PBEsol gives an adsorbed iron cluster of 5 atoms on clean RuAl(110) (best structure from the search, no reaction with the substrate) (remark: the same calculation in r2SCAN+rVV10 missed its lab check; its magnetic state differs between methods) an average adatom–adatom binding energy per atom of the cluster, isolated-adatom reference (positive = attractive) of 0.23 eV, an energy cost of splitting off one atom as an isolated adatom of 0.49 eV, a formation energy per metal atom (reference: bulk metal) of 0.68 eV, a per-atom atomisation energy of the adsorbed cluster into gas-phase atoms, leaving the clean slab of 4.98 eV and an E_3 + E_2 − E_N (adsorbed clusters, N the total number of atoms) of 0.92 eV.

LAK on r2SCAN geometries predicts that a Ga atom (bonded to 4 O; 3.87 Å from the defect) at an O vacancy (charge +2; the missing O was bonded to 1 In, 1 Ga and 1 Zn; nearest metals In at 2.1 Å, Ga at 2.4 Å, Zn at 2.7 Å, Ga at 3.6 Å and Ga at 3.7 Å) in non-crystalline InGaZnO₄ formed by cooling at 3 kelvin per picosecond (remark: such values missed their lab check; a learned potential made the glass; includes a lasting rearrangement of the glass; the sign means little, as η is near 1) has a NQCC C_Q for Ga-71 of -13.6 MHz.

PBE0-D3(BJ)/SMD//B3LYP-D4 gives Si–N bond cleavage in the silicon nitride cluster model Si(NH₂)F₂-NHSiH₃ by HF with H₃PO₄ in aqueous solution (microsolvated by 3 additional H2O, c(preassociated etchant) = 1 mol/L, associative path) (remark: this method missed its lab check; the change with temperature is unreliable; probably overstates the barrier, as another protonated group would leave first; ωB97M-V's Si-N barriers are far below those from measured etch rates) a log₁₀(k_TST/s⁻¹) per bond (80 °C, [preassociated etchant] = 1 M) of 0.7 and a log₁₀(k_TST/s⁻¹) per bond (160 °C, [preassociated etchant] = 1 M) of 3.1.

PBE0-D3(BJ)//ωB97X-D3(BJ) predicts that gaseous Cr(CO)5(CNMe) (name: pentacarbonyl(methyl isocyanide)chromium) (remark: the double hybrid and the other functionals disagree) has a vertical ionisation energy (VIE) of 7.66 eV.

DD-PBE0 on HSE06 geometries predicts that Lu on Hf's site next to S on O's site in monoclinic HfO2 (P21/c) (charge 0, spin 1/2, on the O site with 3 Hf at a mean 2.08 Å, about C1 symmetry, nucleus: Hf with 6 O at 2.07 to 2.19 Å and 1 S at 2.46 Å, 2.46 Å from the atom with the most spin) (remark: this charge is never the stable one) has a net unpaired spin inside the atomic Voronoi polyhedron of -0.001 electrons.

HSE06 ΔSCF on r2SCAN+rVV10 geometries gives a surface O atom (bonded to 3 La, and to W of the adsorbate; 0.7 Å below the adsorbate-free surface's top heavy atom) beside the adsorbed product of the step O-H* + WF6 → O-WF5* + HF on hydroxylated hexagonal La₂O₃(0001) surface at a coverage of 10.0 OH nm⁻² (adsorbed at a surface density of 0.83 × 10¹⁴ per cm²) (remark: its lab check passed, but had no case like this; one of several forms of this termination; the surface is metastable, as it has a lower form; the product may have lower forms; a little less sure, as it converged slowly) an O 1s core ionization energy (relative to the vacuum level of the surface with no adsorbate, calibrated using one experimental peak) of 533.98 eV.

PBEsol gives diffusion of the interstitial H in bulk C54 TiSi2 (remark: the same calculation in r2SCAN missed its lab check) a migration barrier E_m of 0.44 eV.

ωB97X-D3(BJ) predicts that the metathesis reaction WOF₄ + Ga(CH₃)₃ → WO(CH₃)F₃ + Ga(CH₃)₂F in the gas phase has a r_W–C (new bond in product 1) of 2.11 angstrom, a MBO(W–C) for the new bond in the first product of 1.05, a Hirshfeld charge q(W) in the first product of 0.92 e, a Ga–F internuclear separation for the new bond in the second-listed product of 1.78 angstrom, a Mayer bond index for the Ga-F bond formed in the second product of 0.93 and a net charge on Ga in the second product from Hirshfeld population analysis of 0.59 e.